First-principles data

According to r2SCAN, Ti4Ta2Au3C3 in C2/c has a mean Bader atomic volume of titanium of 9.2 Å3, a mean Bader atomic volume of tantalum of 13.3 Å3, a mean Bader atomic volume of gold of 23.1 Å3 and a mean Bader atomic volume of carbon of 12.3 Å3. According to r2SCAN, Mg3Zn8In in P3m1, No. 156 has a zinc 3d density of states at the Fermi energy per eV per zinc atom of 0.008, an indium 5s density of states at the Fermi energy per eV per indium atom of 0.15 and an indium 5p density of states at the Fermi energy per eV per indium atom of 0.28. According to HSE06, Na2GeO3 in Cmc21, No. 36 has a theoretical bandgap energy of 4.9 eV. According to r2SCAN+rVV10, La2SiCl2 in R-3m, No. 166 has an E_form of -1.9 eV/atom. At the HSE06 level, Ac2MgTiS6 in C2/m shows a theoretical smallest valence-to-conduction band separation at the same k-point of 1.84 eV, a theoretical SOC-corrected band gap of 1.79 eV and a theoretical direct band gap with SOC of 1.82 eV. At the r2SCAN+rVV10 level, ThGeI6 in P-31m shows an energy separation ΔE to the next valence band of 0.61 eV. According to r2SCAN, MnCu6Ga in P-6m2, No. 187 has a N(EF) of 0.29 per eV per atom. At the r2SCAN + SOC level, Fr2TlLaI6 in Fm-3m, No. 225 shows a band gap Eg including spin-orbit coupling (r2SCAN) of 3.01 eV. According to r2SCAN+rVV10, Rb2Pt3CmS6 in Fmmm has an occupied Cm 5f band center relative to the Fermi level of -2.27 eV, a per-atom electron population of the occupied S(3p) states of 4.6 and a band center ε_3p − EF of occupied S states of -2.92 eV. At the r2SCAN level, W2C in Pnnm, No. 58 shows a single-crystal elastic constant C11 of 561 GPa, a single-crystal elastic constant C12 of 278 GPa, a single-crystal elastic constant C13 of 267 GPa, a single-crystal elastic constant C22 of 569 GPa, a single-crystal elastic constant C23 of 203 GPa and a single-crystal elastic constant C33 of 549 GPa. At the r2SCAN+U level, Ba2NiF6 in P-3m1, No. 164 shows a G of 37.7 GPa, a Young's modulus E of 97.9 GPa, a Poisson's ratio ν of 0.30, a theoretical density of 5.76 g/cm³, an incompressibility K of 81.0 GPa and a universal anisotropy of 0.08. At the r2SCAN level, YAmV2O8 in I-4m2 shows a mh* along c of 18 m_e.